Relaxed structures from a DFT study of Cu substituting for Al at the coincidence interface of NiAl(110) with N-terminated wurtzite AlN(000-1)

They can include metastable forms and reference structures, such as a clean host or a free molecule. Learned potentials proposed many of the starting structures, and made any amorphous part.

A periodic cell (Al97CuN44Ni54), relaxed in r2SCAN with the first 38 atoms held:
196
Lattice="0 8.0993 0 -11.4542 0 0 0.2327 -0.3445 24.4566" pbc="T T T"
N -10.831 3.317 20.547
N -6.683 7.758 20.545
N -9.78 0.406 20.621
N -1.451 1.138 20.65
N -4.585 1.871 20.622
N -7.696 2.583 20.568
N -2.509 4.079 20.589
N -5.62 4.825 20.615
N -8.712 5.543 20.612
N -0.382 6.274 20.596
N -3.549 7.023 20.559
Al -2.155 5.847 21.09
Al -3.206 0.655 21.216
Al -6.334 1.389 21.159
Al -9.443 2.183 21.192
Al -1.115 2.923 21.241
Al -10.458 5.036 21.162
Al -5.301 6.611 21.161
Al -0.059 -0.08 21.291
Al -4.247 3.633 21.283
Al -7.349 4.309 21.256
Al -8.4 7.311 21.261
Ni -6.362 7.704 23.45
Ni -9.267 3.592 23.529
Ni -3.523 7.71 23.565
Al -10.706 1.596 23.739
Al -7.821 1.606 23.709
Al -4.938 1.633 23.685
Al -2.098 1.623 23.724
Ni -6.432 3.643 23.675
Ni -0.684 3.629 23.657
Ni -3.584 3.658 23.727
Al -7.819 5.661 23.746
Ni -9.199 7.661 23.707
Ni -0.631 7.693 23.741
Al -10.674 5.668 23.791
Al -4.978 5.652 23.759
Al -2.094 5.662 23.805
Al -10.911 3.969 1.228
Al -8.072 3.969 1.231
Al -8.02 8.026 1.226
Al -5.205 8.039 1.185
Al -2.359 8.034 1.238
Ni -9.476 1.925 1.271
Ni -0.912 1.945 1.301
Ni -6.618 1.973 1.27
Ni -3.779 1.976 1.302
Al -5.209 3.983 1.27
Al -2.334 3.983 1.26
Ni -9.459 6.001 1.327
Ni -6.629 5.988 1.336
Ni -3.793 6.011 1.305
Ni -0.891 6.005 1.305
Al -10.908 8.023 1.27
Al -8.055 1.948 3.282
Al -10.935 1.951 3.285
Al -5.185 1.95 3.29
Al -2.341 1.951 3.303
Ni -9.496 3.974 3.263
Ni -6.621 3.978 3.314
Ni -3.758 3.976 3.324
Ni -0.912 3.969 3.284
Al -10.931 5.995 3.318
Al -8.057 5.998 3.33
Al -5.187 6.001 3.329
Al -2.335 6 3.319
Ni -9.488 8.021 3.289
Ni -6.607 8.025 3.251
Ni -3.769 8.028 3.269
Ni -0.922 8.024 3.284
Ni -9.524 1.939 5.262
Ni -6.592 1.944 5.262
Ni -0.933 1.946 5.315
Ni -3.746 1.956 5.326
Al -10.947 3.975 5.319
Al -8.078 3.971 5.302
Al -5.183 3.972 5.349
Ni -9.522 6.005 5.348
Ni -6.61 5.973 5.346
Al -10.945 8.023 5.305
Al -8.047 8.013 5.282
Al -5.174 8.014 5.322
Al -2.319 3.975 5.379
Ni -3.742 5.987 5.356
Ni -0.919 6.014 5.359
Al -2.346 8.022 5.352
Al -8.053 1.918 7.2
Ni -9.53 -0.09 7.268
Ni -6.602 -0.096 7.287
Al -10.952 1.972 7.315
Al -5.202 1.954 7.331
Ni -9.491 3.969 7.303
Ni -6.672 3.987 7.338
Al -8.074 6.023 7.34
Ni -3.766 -0.071 7.427
Ni -0.87 -0.077 7.363
Al -2.341 1.935 7.413
Ni -3.773 3.969 7.42
Al -10.927 5.947 7.404
Al -5.189 5.997 7.383
Al -2.32 5.989 7.421
Ni -0.895 3.956 7.45
Ni -9.434 1.903 9.107
Ni -6.756 2.029 9.202
Cu -8.056 -0.022 9.27
Al -10.753 -0.099 9.397
Al -5.352 -0.054 9.391
Al -2.233 -0.107 9.389
Ni -0.798 1.864 9.421
Ni -10.804 3.882 9.429
Al -8.239 3.944 9.408
Al -2.357 3.915 9.425
Al -5.328 4 9.38
Ni -9.457 6.013 9.392
Ni -6.707 6.015 9.366
Ni -3.918 1.928 9.454
Ni -0.804 5.923 9.487
Ni -3.767 6.009 9.474
Ni -3.718 -0.092 11.185
Al -10.317 2.169 11.216
Al -8.113 6.683 11.228
Ni -0.651 -0.061 11.285
Al -5.774 1.964 11.292
Ni -0.925 3.57 11.278
Ni -3.982 3.825 11.307
Ni -6.883 4.39 11.289
Al -10.73 5.372 11.293
Al -2.248 5.899 11.403
Al -5.217 6.096 11.356
Al -2.47 1.849 11.46
N -9.537 2.165 12.986
N -8.356 7.283 13.017
N -3.158 0.766 13.093
N -6.259 1.464 13.066
N -0.092 -0.039 13.183
N -1.165 2.92 13.198
N -7.36 4.374 13.19
N -10.49 5.175 13.165
N -5.271 6.576 13.199
N -4.218 3.665 13.273
N -2.158 5.882 13.284
Al -9.787 0.387 13.611
Al -7.739 2.616 13.587
Al -10.858 3.391 13.703
Al -8.718 5.548 13.734
Al -3.526 7.09 13.738
Al -6.633 7.801 13.658
Al -1.394 1.142 13.793
Al -4.546 1.919 13.777
Al -2.501 4.12 13.787
Al -5.624 4.799 13.775
Al -0.415 6.345 13.787
N -9.766 0.39 15.547
N -7.712 2.591 15.543
N -10.813 3.348 15.607
N -8.735 5.557 15.62
N -3.535 7.057 15.644
N -6.664 7.776 15.572
N -1.445 1.14 15.665
N -4.568 1.868 15.653
N -2.485 4.091 15.688
N -5.617 4.816 15.664
N -0.397 6.293 15.675
Al -0.047 -0.044 16.216
Al -6.333 1.427 16.18
Al -9.437 2.14 16.165
Al -1.107 2.904 16.226
Al -4.237 3.637 16.231
Al -7.368 4.347 16.183
Al -10.472 5.102 16.217
Al -2.154 5.855 16.228
Al -5.29 6.585 16.192
Al -8.402 7.318 16.183
Al -3.191 0.699 16.251
N -0.066 -0.019 18.119
N -3.196 0.723 18.14
N -6.327 1.446 18.085
N -9.445 2.165 18.073
N -1.117 2.913 18.116
N -4.251 3.654 18.125
N -7.37 4.377 18.093
N -10.474 5.119 18.114
N -2.157 5.871 18.131
N -5.296 6.602 18.095
N -8.417 7.333 18.085
Al -9.78 0.422 18.712
Al -1.445 1.163 18.733
Al -4.587 1.903 18.708
Al -7.707 2.624 18.669
Al -10.823 3.353 18.665
Al -2.503 4.098 18.691
Al -5.628 4.84 18.698
Al -8.726 5.574 18.698
Al -0.394 6.316 18.688
Al -3.55 7.057 18.669
Al -6.676 7.787 18.656

A periodic cell (Al97CuN44Ni54), relaxed in r2SCAN with the first 38 atoms held:
196
Lattice="0 8.0993 0 -11.4542 0 0 0.2327 -0.3445 24.4566" pbc="T T T"
N -10.831 3.317 20.547
N -6.683 7.758 20.545
N -9.78 0.406 20.621
N -1.451 1.138 20.65
N -4.585 1.871 20.622
N -7.696 2.583 20.568
N -2.509 4.079 20.589
N -5.62 4.825 20.615
N -8.712 5.543 20.612
N -0.382 6.274 20.596
N -3.549 7.023 20.559
Al -2.155 5.847 21.09
Al -3.206 0.655 21.216
Al -6.334 1.389 21.159
Al -9.443 2.183 21.192
Al -1.115 2.923 21.241
Al -10.458 5.036 21.162
Al -5.301 6.611 21.161
Al -0.059 -0.08 21.291
Al -4.247 3.633 21.283
Al -7.349 4.309 21.256
Al -8.4 7.311 21.261
Ni -6.362 7.704 23.45
Ni -9.267 3.592 23.529
Ni -3.523 7.71 23.565
Al -10.706 1.596 23.739
Al -7.821 1.606 23.709
Al -4.938 1.633 23.685
Al -2.098 1.623 23.724
Ni -6.432 3.643 23.675
Ni -0.684 3.629 23.657
Ni -3.584 3.658 23.727
Al -7.819 5.661 23.746
Ni -9.199 7.661 23.707
Ni -0.631 7.693 23.741
Al -10.674 5.668 23.791
Al -4.978 5.652 23.759
Al -2.094 5.662 23.805
Al -10.91 3.974 1.228
Al -8.07 3.975 1.23
Al -8.018 8.031 1.226
Al -5.204 8.044 1.185
Al -2.357 8.038 1.238
Ni -9.473 1.931 1.273
Ni -6.616 1.979 1.271
Ni -3.778 1.98 1.299
Ni -0.913 1.95 1.3
Al -5.207 3.988 1.27
Al -2.334 3.988 1.26
Ni -9.457 6.007 1.33
Ni -6.628 5.993 1.337
Ni -3.791 6.017 1.305
Ni -0.89 6.01 1.307
Al -10.906 8.028 1.272
Al -10.933 1.961 3.281
Al -8.048 1.958 3.282
Al -5.179 1.96 3.289
Al -2.344 1.962 3.305
Ni -9.491 3.983 3.259
Ni -6.615 3.987 3.315
Ni -3.757 3.987 3.322
Ni -0.913 3.979 3.283
Al -10.93 6.006 3.318
Al -8.051 6.009 3.334
Al -5.183 6.012 3.331
Al -2.336 6.01 3.324
Ni -9.483 8.034 3.297
Ni -6.602 8.035 3.251
Ni -3.767 8.037 3.264
Ni -0.922 8.035 3.286
Al -10.937 -0.062 5.307
Al -8.038 -0.072 5.292
Al -5.168 -0.068 5.319
Al -2.35 -0.062 5.348
Ni -9.519 1.952 5.253
Ni -6.577 1.959 5.262
Ni -3.751 1.974 5.338
Ni -0.932 1.961 5.307
Al -10.944 3.989 5.314
Al -8.068 3.99 5.298
Ni -9.523 6.019 5.346
Al -5.181 3.986 5.357
Al -2.318 3.992 5.377
Ni -6.594 5.987 5.352
Ni -3.747 6.002 5.373
Ni -0.912 6.029 5.362
Al -8.04 1.966 7.182
Ni -9.504 -0.069 7.305
Ni -6.606 -0.071 7.29
Ni -0.876 -0.054 7.34
Al -10.952 1.989 7.305
Ni -9.49 3.973 7.287
Ni -6.658 4.021 7.349
Al -8.076 6.024 7.324
Ni -3.748 -0.049 7.413
Al -5.201 1.952 7.373
Al -2.334 1.966 7.402
Ni -3.782 4 7.416
Ni -0.887 3.983 7.443
Al -10.913 5.967 7.416
Al -2.311 6.01 7.418
Al -5.188 6.052 7.425
Ni -9.426 1.934 9.097
Ni -6.775 2.118 9.222
Al -7.985 0.064 9.267
Al -2.231 -0.069 9.375
Al -10.825 -0.046 9.374
Cu -5.328 -0.027 9.445
Ni -0.807 1.916 9.418
Ni -3.845 1.957 9.442
Ni -10.789 3.933 9.414
Al -8.255 4.011 9.417
Al -5.295 4.036 9.381
Al -2.362 3.952 9.419
Ni -6.747 6.047 9.372
Ni -9.443 6.132 9.424
Ni -3.727 6.046 9.473
Ni -0.81 5.951 9.488
Ni -3.637 -0.041 11.214
Al -5.71 1.784 11.242
Al -10.314 2.195 11.2
Ni -0.671 -0.061 11.291
Ni -0.904 3.637 11.254
Ni -3.984 3.835 11.31
Ni -6.814 4.357 11.276
Al -10.734 5.417 11.296
Al -5.216 6.197 11.316
Al -8.084 6.477 11.316
Al -2.245 5.92 11.413
Al -2.421 1.909 11.497
N -6.262 1.442 13.046
N -9.541 2.156 12.973
N -8.357 7.247 13.037
N -3.159 0.763 13.109
N -0.094 -0.048 13.186
N -1.186 2.902 13.166
N -7.368 4.375 13.174
N -10.498 5.168 13.172
N -5.275 6.578 13.188
N -4.226 3.661 13.266
N -2.163 5.876 13.294
Al -9.786 0.373 13.6
Al -7.735 2.607 13.561
Al -10.87 3.378 13.689
Al -3.534 7.087 13.739
Al -6.639 7.79 13.664
Al -1.397 1.126 13.799
Al -4.557 1.916 13.77
Al -2.51 4.115 13.785
Al -5.626 4.804 13.755
Al -8.733 5.527 13.772
Al -0.42 6.338 13.796
N -9.767 0.383 15.542
N -7.712 2.586 15.527
N -4.574 1.864 15.649
N -10.822 3.34 15.596
N -8.74 5.544 15.641
N -3.54 7.052 15.646
N -6.668 7.769 15.577
N -1.448 1.135 15.667
N -2.487 4.083 15.684
N -5.621 4.813 15.653
N -0.401 6.288 15.682
Al -0.047 -0.048 16.218
Al -3.197 0.695 16.249
Al -6.337 1.422 16.177
Al -9.438 2.135 16.155
Al -1.112 2.897 16.227
Al -4.243 3.633 16.225
Al -7.365 4.336 16.185
Al -10.481 5.091 16.223
Al -2.159 5.849 16.227
Al -5.294 6.579 16.193
Al -8.406 7.312 16.186
N -0.067 -0.022 18.12
N -3.199 0.721 18.138
N -6.329 1.443 18.083
N -9.446 2.162 18.066
N -1.119 2.91 18.116
N -4.253 3.651 18.121
N -7.369 4.372 18.094
N -10.478 5.113 18.117
N -2.159 5.868 18.131
N -5.298 6.598 18.095
N -8.42 7.33 18.087
Al -9.781 0.42 18.712
Al -1.447 1.16 18.733
Al -4.589 1.901 18.707
Al -7.709 2.62 18.669
Al -10.824 3.348 18.666
Al -2.506 4.095 18.691
Al -5.629 4.837 18.7
Al -8.728 5.57 18.697
Al -0.397 6.313 18.688
Al -3.552 7.055 18.668
Al -6.678 7.784 18.656

A periodic cell (Al97CuN44Ni54), relaxed in r2SCAN with the first 38 atoms held:
196
Lattice="0 8.0993 0 -11.4542 0 0 0.2327 -0.3445 24.4566" pbc="T T T"
N -10.831 3.317 20.547
N -6.683 7.758 20.545
N -9.78 0.406 20.621
N -1.451 1.138 20.65
N -4.585 1.871 20.622
N -7.696 2.583 20.568
N -2.509 4.079 20.589
N -5.62 4.825 20.615
N -8.712 5.543 20.612
N -0.382 6.274 20.596
N -3.549 7.023 20.559
Al -2.155 5.847 21.09
Al -3.206 0.655 21.216
Al -6.334 1.389 21.159
Al -9.443 2.183 21.192
Al -1.115 2.923 21.241
Al -10.458 5.036 21.162
Al -5.301 6.611 21.161
Al -0.059 -0.08 21.291
Al -4.247 3.633 21.283
Al -7.349 4.309 21.256
Al -8.4 7.311 21.261
Ni -6.362 7.704 23.45
Ni -9.267 3.592 23.529
Ni -3.523 7.71 23.565
Al -10.706 1.596 23.739
Al -7.821 1.606 23.709
Al -4.938 1.633 23.685
Al -2.098 1.623 23.724
Ni -6.432 3.643 23.675
Ni -0.684 3.629 23.657
Ni -3.584 3.658 23.727
Al -7.819 5.661 23.746
Ni -9.199 7.661 23.707
Ni -0.631 7.693 23.741
Al -10.674 5.668 23.791
Al -4.978 5.652 23.759
Al -2.094 5.662 23.805
Al -10.91 3.968 1.227
Al -8.07 3.968 1.229
Al -8.018 8.026 1.227
Al -5.204 8.039 1.185
Al -2.357 8.034 1.237
Ni -9.474 1.924 1.275
Ni -0.91 1.945 1.301
Ni -6.616 1.972 1.275
Ni -3.776 1.976 1.303
Al -5.205 3.982 1.269
Al -2.331 3.983 1.26
Ni -9.457 5.999 1.325
Ni -6.627 5.987 1.335
Ni -3.789 6.012 1.304
Ni -0.89 6.005 1.304
Al -10.905 8.023 1.27
Al -10.93 1.949 3.288
Al -8.052 1.945 3.287
Al -5.181 1.949 3.291
Al -2.335 1.95 3.304
Ni -9.493 3.972 3.258
Ni -6.617 3.975 3.31
Ni -3.753 3.973 3.325
Ni -0.907 3.968 3.286
Al -10.929 5.993 3.315
Al -8.054 5.997 3.327
Al -5.178 6 3.324
Al -2.332 5.999 3.318
Ni -9.485 8.02 3.295
Ni -6.603 8.022 3.254
Ni -3.766 8.029 3.266
Ni -0.915 8.023 3.281
Ni -9.523 1.938 5.272
Ni -6.583 1.944 5.267
Ni -0.925 1.943 5.318
Ni -3.739 1.952 5.326
Al -10.942 3.972 5.321
Al -8.072 3.97 5.295
Al -5.176 3.969 5.349
Ni -9.523 6.006 5.335
Ni -6.592 5.974 5.328
Al -10.937 8.021 5.312
Al -8.04 8.013 5.289
Al -5.17 8.014 5.325
Al -2.34 8.019 5.339
Al -2.31 3.972 5.381
Ni -3.736 5.981 5.359
Ni -0.915 6.009 5.357
Al -8.047 1.935 7.194
Ni -9.496 -0.098 7.312
Ni -6.612 -0.096 7.327
Ni -0.886 -0.077 7.348
Al -5.188 1.948 7.336
Al -10.947 1.964 7.323
Ni -9.488 3.962 7.304
Ni -6.662 3.98 7.342
Al -8.054 5.996 7.291
Ni -3.738 -0.074 7.407
Al -2.331 1.941 7.419
Ni -3.762 3.967 7.412
Al -10.93 5.949 7.392
Al -5.181 5.997 7.382
Al -2.314 5.983 7.434
Ni -0.884 3.955 7.467
Ni -9.421 1.88 9.121
Ni -6.75 2.008 9.21
Ni -9.43 6.033 9.288
Ni -6.715 6.014 9.338
Al -10.824 -0.111 9.377
Al -5.263 -0.054 9.373
Al -2.231 -0.099 9.397
Al -8.041 -0.026 9.357
Ni -0.791 1.885 9.44
Ni -10.772 3.892 9.448
Al -2.361 3.928 9.434
Al -8.237 3.956 9.422
Al -5.302 3.999 9.364
Ni -3.887 1.944 9.466
Ni -0.78 5.908 9.515
Ni -3.784 6.018 9.502
Ni -3.692 -0.06 11.213
Al -10.312 2.156 11.227
Ni -0.659 -0.059 11.296
Al -5.767 1.956 11.304
Ni -0.889 3.648 11.263
Ni -3.996 3.848 11.31
Ni -6.822 4.291 11.27
Al -10.622 5.454 11.284
Cu -8.106 6.616 11.307
Al -2.251 5.917 11.408
Al -5.298 6.149 11.358
Al -2.431 1.908 11.505
N -9.55 2.169 12.989
N -3.162 0.768 13.103
N -6.258 1.463 13.07
N -8.387 7.314 13.141
N -0.099 -0.036 13.187
N -1.189 2.908 13.159
N -7.357 4.368 13.163
N -10.499 5.17 13.151
N -5.28 6.582 13.2
N -4.223 3.663 13.269
N -2.163 5.883 13.284
Al -9.787 0.385 13.634
Al -7.744 2.614 13.585
Al -10.867 3.391 13.693
Al -8.715 5.567 13.714
Al -3.537 7.09 13.744
Al -6.664 7.801 13.658
Al -1.4 1.134 13.804
Al -4.555 1.918 13.785
Al -2.509 4.122 13.787
Al -5.631 4.802 13.769
Al -0.414 6.344 13.783
N -7.718 2.589 15.542
N -9.784 0.4 15.572
N -10.829 3.349 15.598
N -8.74 5.542 15.619
N -3.538 7.056 15.648
N -6.657 7.778 15.589
N -1.453 1.142 15.67
N -4.572 1.871 15.659
N -2.488 4.09 15.685
N -5.622 4.816 15.661
N -0.401 6.294 15.674
Al -0.053 -0.043 16.224
Al -6.338 1.425 16.183
Al -9.445 2.145 16.167
Al -1.113 2.905 16.23
Al -4.243 3.639 16.231
Al -7.374 4.345 16.181
Al -10.473 5.101 16.213
Al -2.155 5.855 16.227
Al -5.296 6.586 16.195
Al -8.407 7.314 16.164
Al -3.198 0.699 16.254
N -0.072 -0.02 18.126
N -3.2 0.723 18.142
N -6.33 1.448 18.09
N -9.449 2.169 18.076
N -1.121 2.914 18.119
N -4.253 3.654 18.126
N -7.37 4.377 18.095
N -10.478 5.118 18.114
N -2.159 5.87 18.131
N -5.297 6.6 18.099
N -8.421 7.332 18.08
Al -9.781 0.421 18.706
Al -1.448 1.163 18.734
Al -4.59 1.903 18.707
Al -7.71 2.625 18.668
Al -10.825 3.354 18.665
Al -2.506 4.098 18.69
Al -5.631 4.84 18.697
Al -8.728 5.575 18.692
Al -0.396 6.315 18.687
Al -3.552 7.056 18.668
Al -6.681 7.786 18.65

A periodic cell (Al97CuN44Ni54), relaxed in r2SCAN with the first 38 atoms held:
196
Lattice="0 8.0993 0 -11.4542 0 0 0.2327 -0.3445 24.4566" pbc="T T T"
N -10.831 3.317 20.547
N -6.683 7.758 20.545
N -9.78 0.406 20.621
N -1.451 1.138 20.65
N -4.585 1.871 20.622
N -7.696 2.583 20.568
N -2.509 4.079 20.589
N -5.62 4.825 20.615
N -8.712 5.543 20.612
N -0.382 6.274 20.596
N -3.549 7.023 20.559
Al -2.155 5.847 21.09
Al -3.206 0.655 21.216
Al -6.334 1.389 21.159
Al -9.443 2.183 21.192
Al -1.115 2.923 21.241
Al -10.458 5.036 21.162
Al -5.301 6.611 21.161
Al -0.059 -0.08 21.291
Al -4.247 3.633 21.283
Al -7.349 4.309 21.256
Al -8.4 7.311 21.261
Ni -6.362 7.704 23.45
Ni -9.267 3.592 23.529
Ni -3.523 7.71 23.565
Al -10.706 1.596 23.739
Al -7.821 1.606 23.709
Al -4.938 1.633 23.685
Al -2.098 1.623 23.724
Ni -6.432 3.643 23.675
Ni -0.684 3.629 23.657
Ni -3.584 3.658 23.727
Al -7.819 5.661 23.746
Ni -9.199 7.661 23.707
Ni -0.631 7.693 23.741
Al -10.674 5.668 23.791
Al -4.978 5.652 23.759
Al -2.094 5.662 23.805
Al -10.91 3.972 1.227
Al -8.071 3.972 1.229
Al -8.017 8.028 1.227
Al -5.206 8.041 1.184
Al -2.359 8.035 1.235
Ni -9.473 1.928 1.271
Ni -0.913 1.947 1.298
Ni -6.617 1.978 1.27
Ni -3.779 1.979 1.297
Al -5.207 3.985 1.269
Al -2.333 3.985 1.258
Ni -9.457 6.003 1.33
Ni -6.628 5.99 1.339
Ni -3.792 6.013 1.305
Ni -0.89 6.008 1.307
Al -10.905 8.025 1.27
Al -8.049 1.948 3.28
Al -10.933 1.953 3.278
Al -5.181 1.953 3.287
Al -2.342 1.954 3.299
Ni -9.491 3.975 3.261
Ni -6.619 3.98 3.308
Ni -3.755 3.98 3.32
Ni -0.912 3.972 3.284
Al -10.929 5.997 3.317
Al -8.052 6.002 3.334
Al -5.184 6.004 3.332
Al -2.336 6.002 3.322
Ni -9.483 8.025 3.293
Ni -6.603 8.026 3.257
Ni -3.769 8.03 3.26
Ni -0.92 8.026 3.278
Al -10.943 -0.075 5.301
Ni -9.522 1.936 5.251
Ni -6.582 1.942 5.258
Ni -0.93 1.948 5.301
Ni -3.745 1.958 5.327
Al -10.946 3.977 5.315
Al -8.073 3.976 5.294
Al -5.18 3.973 5.347
Ni -9.524 6.009 5.349
Al -8.038 8.012 5.294
Al -5.169 8.017 5.322
Al -2.347 8.023 5.334
Al -2.318 3.979 5.38
Ni -6.596 5.975 5.356
Ni -3.746 5.985 5.371
Ni -0.912 6.014 5.359
Al -8.045 1.941 7.18
Ni -9.521 -0.084 7.291
Ni -6.578 -0.093 7.323
Ni -0.889 -0.066 7.338
Al -10.958 1.976 7.302
Al -5.188 1.987 7.346
Ni -9.495 3.962 7.289
Ni -6.695 3.991 7.311
Al -8.072 6.016 7.331
Ni -3.753 -0.069 7.403
Al -2.335 1.95 7.403
Ni -3.753 3.976 7.404
Al -10.917 5.953 7.418
Al -5.188 5.972 7.423
Al -2.31 5.997 7.419
Ni -0.888 3.968 7.45
Ni -9.432 1.934 9.093
Ni -6.739 2.065 9.203
Al -8.042 0.06 9.255
Cu -5.313 4.06 9.329
Al -10.834 -0.058 9.365
Al -2.234 -0.074 9.383
Al -5.254 -0.021 9.387
Ni -0.813 1.907 9.42
Ni -10.785 3.923 9.418
Al -2.378 3.948 9.418
Al -8.215 3.998 9.393
Ni -9.439 6.114 9.427
Ni -6.719 6.119 9.403
Ni -3.875 1.957 9.46
Ni -0.807 5.943 9.494
Ni -3.732 6.054 9.481
Ni -3.668 -0.066 11.212
Al -10.317 2.196 11.2
Ni -0.666 -0.051 11.293
Al -5.75 2.011 11.285
Ni -0.914 3.628 11.253
Ni -4.008 3.831 11.304
Ni -6.827 4.358 11.275
Al -10.728 5.398 11.297
Al -5.191 6.099 11.343
Al -8.083 6.497 11.318
Al -2.24 5.911 11.413
Al -2.441 1.9 11.494
N -9.542 2.162 12.975
N -8.356 7.256 13.039
N -3.159 0.765 13.104
N -6.262 1.463 13.053
N -0.093 -0.045 13.186
N -1.182 2.907 13.171
N -7.371 4.382 13.171
N -10.496 5.171 13.175
N -5.27 6.577 13.193
N -4.224 3.661 13.268
N -2.16 5.879 13.293
Al -9.786 0.379 13.602
Al -7.742 2.616 13.572
Al -10.87 3.382 13.693
Al -3.53 7.088 13.741
Al -6.633 7.8 13.654
Al -1.396 1.132 13.797
Al -4.553 1.915 13.776
Al -2.507 4.117 13.784
Al -5.628 4.803 13.765
Al -8.733 5.536 13.772
Al -0.418 6.341 13.795
N -9.766 0.387 15.543
N -7.714 2.592 15.532
N -10.821 3.343 15.599
N -8.738 5.548 15.641
N -3.538 7.055 15.647
N -6.665 7.775 15.572
N -1.447 1.137 15.666
N -4.571 1.867 15.652
N -2.487 4.086 15.684
N -5.622 4.815 15.658
N -0.399 6.291 15.681
Al -0.047 -0.045 16.218
Al -6.336 1.425 16.177
Al -9.439 2.138 16.159
Al -1.111 2.9 16.228
Al -4.24 3.636 16.229
Al -7.366 4.34 16.192
Al -10.48 5.095 16.223
Al -2.157 5.852 16.228
Al -5.293 6.584 16.192
Al -8.403 7.318 16.185
Al -3.194 0.697 16.251
N -0.067 -0.02 18.12
N -3.198 0.722 18.139
N -6.329 1.445 18.082
N -9.446 2.164 18.068
N -1.119 2.912 18.117
N -4.253 3.653 18.123
N -7.369 4.374 18.097
N -10.477 5.115 18.117
N -2.159 5.869 18.131
N -5.298 6.6 18.094
N -8.419 7.332 18.086
Al -9.781 0.421 18.712
Al -1.446 1.162 18.734
Al -4.588 1.902 18.708
Al -7.709 2.622 18.67
Al -10.824 3.35 18.666
Al -2.505 4.097 18.692
Al -5.628 4.839 18.7
Al -8.728 5.573 18.698
Al -0.396 6.315 18.689
Al -3.552 7.056 18.668
Al -6.678 7.786 18.656
